Calculated properties

ScSbS3 (space group No. 11) | LDA | cell volume per atom 22 Å³ per atom
Zr3Pt4 (space group No. 148), Pd_Pt defect (site 1 of 3), substitution level 1/16 | AM05 (remark: doubtful: it includes the strain energy of another functional's geometry) | ΔE_sub 0.4 eV
V4Cr3Ga (space group No. 123), neutral Cr_Ga defect, 32-atom simulation cell, with respect to the elemental phases | HSE (remark: doubtful: it includes the strain energy of another functional's geometry) | defect formation enthalpy ΔHf 2.0 eV
SrCuBi (space group No. 187) | HSE | density of electronic states g(E) within roughly 0.2 eV on either side of the Fermi level 0.133 states/eV per atom
RhAuCuZn (space group No. 216), neutral Au_Cu defect, 32-atom simulation cell, with respect to the elemental phases | PET-OMat-S (machine-learned potential) | defect formation enthalpy ΔHf 0.5 eV
TiCo (space group No. 62), (0 1 0) slab, d_slab = 10.2 Å | HSE | E_vac − EF 4.5 eV
Ir3ZnGa2 (space group No. 123), Mg_Zn defect, substitution level 1/4 | PET-OMat-S (machine-learned potential) | ΔE_sub -0.6 eV
Nb6AlSi2C3 (space group No. 63) | MACE-MPA-0 (machine-learned potential) | cell volume per atom 14 Å³ per atom
Zr2Ni2Ag (space group P4/mbm), (101) surface, 8.9 Å film | GGA-PBEsol | surface energy 2.1 J m⁻²
Ca2RuIr3Si4 (space group P-4m2), Sr substituting for Ca, 1 in 8 | r2SCAN+SOC | density of electronic states g(E) within roughly 0.4 eV on either side of the Fermi level 0.428 states/eV per atom
Pd4Cu (space group I4/mmm) | r2SCAN+D3(BJ) | cell volume per atom 14 Å³ per atom
HfFePdAl (space group No. 119), Cd_Al defect, substitution level 1/8 | GGA-PBEsol | density of electronic states g(E) within roughly 0.4 eV on either side of the Fermi level 0.597 states/eV per atom | net μ_spin per cell 0.000 Bohr magnetons | maximum atom-resolved spin moment 1.188 Bohr magnetons